Compound & System & Method & Remark & Atoms-in-molecules (AIM) net molecular charge [e] & Intramolecular bond length [angstrom] & Δr_max of the host atoms [angstrom] & Glass-network distortion energy ΔE_dist [eV] \\
\hline
glassy GeS2 & one HF molecule, at one cell's bottleneck, centred 2.38 Å from the nearest atom of the undisturbed glass, closest contact H to S 2.01 Å, at the transition state & r2SCAN+rVV10 & a learned potential made the glass & -0.08 & 0.966 & 0.78 & 0.29 \\